With HSEsol, we obtain for MgY2HfO6 (R-3) (same cell size and shape as MgLa2HfO6) a computed min. direct gap of 5.726 eV. Calculations on AlSCl (P3m1) with DFT-LDA (remark: without LO-TO splitting) yield an ω_max(Γ) of 579 cm^-1. Calculations on LaPdAs (F-43m) with SCAN+rVV10 yield a formation enthalpy of -1.19 eV per atom. With TASK, we obtain for Al2Te4Se (I4/m) an average electron effective mass of 0.51 m₀. With TM, we obtain for costibite CoSbS (Pmn21) an average DOS within approximately ±0.2 eV of the Fermi level of 0.124 states/eV per atom. With HSE06 hybrid DFT, we obtain for LiSb3O4Cl2 (Amm2) (ε_biax = +3% in the (100) plane) a lowest Γ-point phonon frequency excluding acoustic modes (imaginary reported as negative) of 41.99 cm^-1. With TASK, we obtain for NaSrSCl (R3m) an average electron effective mass of 0.71 m₀. With DFT-LDA, we obtain for ordered Mg0.8Zn0.2Se (R-3m) an average electron effective mass of 0.25 m₀.